DFT results

r2SCAN+rVV10//rev-vdW-DF2 gives the reaction MoF6* → MoF5* + F* on Mo(110) precovered with 5.3 H per nm² (1.12 nm² cell) (remark: the same calculation in rev-vdW-DF2 missed its lab check on clean surfaces' barriers; DFT didn't follow the whole path; the saddle is mainly another motion than the bond's breaking; the clean surface's value is doubtful; further bonds break past the saddle; it binds differently on the clean surface) a change in transition-state energy from the clean surface, with both energies relative to the gas of -0.12 eV.
RPBE//rev-vdW-DF2 gives the reaction Ru(PhEt)(chd)* + O* → Ru(cyclo[CH2CHCHCHCHCH])(PhEt)* + OH* on Ru(0001) precovered with 7.5 O per nm² (1.59 nm² cell, PhEt: ethylbenzene, chd: 1,3-cyclohexadiene) (remark: the clean surface's cell may differ in width) a change in transition-state energy from the clean surface, with both energies relative to the gas of -0.20 eV.
RPBE//rev-vdW-DF2 predicts that the splitting of surface-bound MoOCl$_4$ into adsorbed MoCl$_4$ and one oxygen adatom on the silicon-terminated (112) face of tetragonal MoSi$_2$ precovered with 19.4 molybdenum atoms per square nanometer (1.24 nm² cell) (remark: the barrier may be far too high, as the path may not begin at the reactant's lowest pose; the surface itself rearranges; the layer rearranges into a lower form than its reference; only an estimate, as no saddle converged; the clean surface's value is doubtful) has a change in transition-state energy from the clean surface, with both energies relative to the gas of -4.66 eV.
rev-vdW-DF2 gives the elementary step Rh(CH$_2$CHCH$_2$)$_3$* → Rh(CH$_2$CHCH$_2$)$_2$(CH$_2$CHCH)* + H* on CH$_2$CHCH$_2$-covered Rh(111) with 3.2 preadsorbed CH$_2$CHCH$_2$ per nm² (1.57 nm² cell) (remark: this method missed its lab check on clean surfaces' barriers; it binds differently on the clean surface) a change in transition-state energy from the clean surface, with both energies relative to the gas of 1.19 eV.
optB88-vdW//rev-vdW-DF2 predicts that H$_2$_ad → 2 H_ad on Ir(111) with a preadsorbed O layer of 9.7 atoms nm⁻² (1.03 nm² cell) (remark: the same calculation in rev-vdW-DF2 missed its lab check on clean surfaces' barriers; the barrier may be too high, as the path starts above the reactants' lowest state; a stray imaginary mode, so a lower structure may lie near; the layer rearranges into a higher form than its reference, and a lower one may exist; the search may have missed a lower arrangement of the layer; DFT didn't follow the whole path; the clean surface's value is doubtful) has a change in transition-state energy from the clean surface, with both energies relative to the gas of 0.36 eV.
optB88-vdW//rev-vdW-DF2 predicts that the reaction Ni(iPr-dad)2* → Ni(CH3CH(CH3)NCHCHNC(CH3)CH3)(iPr-dad)* + H* on Ni/Si-terminated NiSi(111) precovered with 13.0 Si per nm² (1.54 nm² cell, iPr-dad: 1,4-diisopropyl-1,4-diazabutadiene) (remark: the same calculation in rev-vdW-DF2 missed its lab check on clean surfaces' barriers; the search may have missed a lower arrangement of the layer; it binds differently on the clean surface; the clean surface's cell may differ in width) has a change in transition-state energy from the clean surface, with both energies relative to the gas of 0.65 eV.
rev-vdW-DF2 gives the reaction Ni(CH2CHCH2)(Cp)* → Ni(CH2CHCH2)* + (Cp)* on Al/Ni-terminated NiAl(110) precovered with 12.8 Al per nm² (0.94 nm² cell) (remark: this method missed its lab check on clean surfaces' barriers; DFT didn't follow the whole path; it binds differently on the clean surface; the clean surface's value is doubtful) a change in transition-state energy from the clean surface, with both energies relative to the gas of -0.92 eV.
RPBE//rev-vdW-DF2 gives I transfer to the surface (TiI4* → TiI3* + I*) on the Si-terminated C54-TiSi2(111) slab with a preadsorbed Si adlayer of 8.8 atoms nm⁻² (supercell area of 1.36 nm²) (remark: the clean surface's value is doubtful) a change in transition-state energy from the clean surface, with both energies relative to the gas of 0.49 eV.
optB88-vdW//rev-vdW-DF2 gives the reaction HI* → H* + I* on Al-terminated θ-CuAl2(001) precovered with 10.9 F per nm² (1.46 nm² cell) (remark: the same calculation in rev-vdW-DF2 missed its lab check on clean surfaces' barriers; the layer has a lower arrangement that the search missed; the surface itself rearranges; counts from the reactant's rearranged layer; the top may be too high, as its layer is in a higher form than the reactant's; the search may have missed a lower arrangement of the layer; may include a further rebuilding of the surface; only an estimate, as no saddle converged; the top lies below the separated reactants or products) a change in transition-state energy from the clean surface, with both energies relative to the gas of 0.23 eV.
RPBE//rev-vdW-DF2 gives the reaction OH* → H* + O* on Co/Si-terminated CoSi(100) precovered with 15.4 Si per nm² (1.17 nm² cell) (remark: the barrier may be too high, as the path starts above the reactants' lowest state; the surface itself rearranges) a change in transition-state energy from the clean surface, with both energies relative to the gas of -0.19 eV.